{"compound": "Sn6Se4S", "space_group": "No. 5", "method": "PET-OMAD-S (machine-learned potential)", "remark": "doubtful: the cell and its end members may not have kept one structure", "energy of mixing from Sn6S5 and Sn6Se5 in the C2/m structure [meV/atom]": 0.033}
{"compound": "Sn6Se3S2", "space_group": "No. 12", "method": "PBEsol", "remark": "doubtful: the cell and its end members may not have kept one structure", "energy of mixing from Sn6S5 and Sn6Se5 in the C2/m structure [meV/atom]": -3.611}